DFT results

cobalt palladium sulfide CoPd3S [#167], (10-11)-oriented surface by PBEsol → surface formation energy 1.2 J m⁻²
Si5C2O14 [P-4n2], (112) surface by r2SCAN → surface formation energy 1.0 J m⁻²
KBa2RuNb2O9(10-10) surface [#164] by r2SCAN → surface formation energy 1.2 J m⁻²
Ba2Sb2Te5(100) surface [#19] by r2SCAN → surface formation energy 0.3 J m⁻²
intermetallic TaRhCu(001) surface [#44] by r2SCAN → surface formation energy 2.4 J m⁻²
barium digermanide(10-11) surface [#164] by r2SCAN → surface formation energy 0.6 J m⁻²
GaSbPo2(10-11) surface [#166] by r2SCAN+D4 → surface formation energy 0.4 J m⁻²
B35 iron germanide(20-21) surface by r2SCAN → surface formation energy 1.4 J m⁻²
rhodium sesquisulfide(11-23) surface [#167] by r2SCAN → surface formation energy 1.2 J m⁻²
AuRe3Se4 [P-1], (102) surface by r2SCAN+rVV10 → surface formation energy 0.5 J m⁻²
sulvanite-type Cu3TaSe4 [P-43m], (100) surface by r2SCAN+rVV10 → surface formation energy 0.6 J m⁻²
nitrogen dioxide(11-23) surface [#148] by r2SCAN+rVV10 (remark: perhaps lowered by a distortion) → surface formation energy 0.2 J m⁻²
MgB2C6(001) surface [#14] by r2SCAN (remark: may be polar) → surface formation energy 1.1 J m⁻²
NaTi3N4 [R-3m], (01-18) surface by r2SCAN → surface formation energy 1.1 J m⁻²
iron nickel arsenide FeNiAs [#129], (101)-oriented surface by r2SCAN → surface formation energy 0.9 J m⁻²
manganese selenite(001) surface [#62] by r2SCAN+U → surface formation energy 0.3 J m⁻²